formula; symmetry; system; measured; method; result
rhombohedral yttria; R-3c; -; Y2O3 (Ia-3): electronic permittivity = 3.7 (square of refractive index); PBE; "lowest optical phonon frequency at Γ (imaginary shown as negative) 143.5 cm-1; ⟨ε∞⟩ 4.141"
orthorhombic Al3P2As; Imm2; uniaxial strain ε = -1% along [001]; -; PBEsol; "lowest optical phonon frequency at Γ (imaginary shown as negative) 105.7 cm-1; ⟨ε∞⟩ 8.726"
orthorhombic SnGeTiSiO8; Imm2; -; -; SevenNet-l3i5 (machine-learned potential); lowest optical phonon frequency at Γ (imaginary shown as negative) 114.7 cm-1
AlB2-type HfB2; P6/mmm; -; -; optB88-vdW; lowest optical phonon frequency at Γ (imaginary shown as negative) 431.0 cm-1
orthorhombic Re-Ag compound ReAg; Cmmm; -; -; PBE; lowest optical phonon frequency at Γ (imaginary shown as negative) -39.60 cm-1
wurtzite GaAs; P63mc; -; -; MACE-MPA-0 (machine-learned potential); lowest optical phonon frequency at Γ (imaginary shown as negative) 64.29 cm-1
ordered Mg0.5Cd0.5Cl2; -; two-dimensional crystal, uniaxially strained in-plane by +4%, normal to a shortest lattice vector, remaining dimensions unchanged; -; PET-OMAD-S+D3(BJ) (machine-learned potential); lowest optical phonon frequency at Γ (imaginary shown as negative) 66.72 cm-1
tetragonal ordered Sc0.6In0.4N; I4/mmm; -; -; PET-OMAD-S (machine-learned potential); lowest optical phonon frequency at Γ (imaginary shown as negative) 104.2 cm-1
tetragonal Sr2ScNbO6 (strontium scandium niobium oxide); P4/mmm; -; -; SevenNet-l3i5 (machine-learned potential); lowest optical phonon frequency at Γ (imaginary shown as negative) -177.2 cm-1
zinc-blende ZnO; -; uniaxial strain ε = -3% along [111]; -; PET-OMat-S (machine-learned potential); lowest optical phonon frequency at Γ (imaginary shown as negative) 369.3 cm-1
tetragonal thorium diantimonide; P4/nmm; under biaxial strain of +1.5% in the (110) plane, other dimensions fixed; -; PET-OMat-S (machine-learned potential); lowest optical phonon frequency at Γ (imaginary shown as negative) 44.58 cm-1
tetragonal ordered LiCl0.2Br0.8; I4/mmm; -; -; PBE; lowest optical phonon frequency at Γ (imaginary shown as negative) -81.83 cm-1
tetragonal ThPd2Si2 (thorium palladium silicide); I4/mmm; (001) in-plane biaxial strain of +1.6%; -; PBEsol; lowest optical phonon frequency at Γ (imaginary shown as negative) 97.29 cm-1
rhombohedral silicon carbide; R-3m; uniaxial strain ε = +1.6% along [11-20]; -; AM05; lowest optical phonon frequency at Γ (imaginary shown as negative) 191.4 cm-1
CdHgSe2; P-4m2; +1% biaxial strain in the (001) plane; -; Stillinger-Weber (force field); lowest optical phonon frequency at Γ (imaginary shown as negative) 82.07 cm-1
tetragonal lithium bromide; I4/mmm; -; -; rev-vdW-DF2; lowest optical phonon frequency at Γ (imaginary shown as negative) 64.28 cm-1